Calculated properties

Formula & Space group & Functional & Remark & Formation energy per atom [eV atom⁻¹] & measured \\
\hline
Y2STeSe & #8 & MACE-MPA-0+D3(BJ) (machine-learned potential) & - & -1.75 & - \\
La2Pd6Al & #164 & SevenNet-l3i5 (machine-learned potential) & - & -0.86 & - \\
In3SbTe6 & #6 & r²SCAN+D3(BJ) & - & -0.32 & - \\
In2Te & #12 & HSE06 & doubtful: it includes the strain energy of another functional's geometry & -0.21 & In2Te (phase not stated): formation enthalpy = -19 kcal/mol (298 K) \\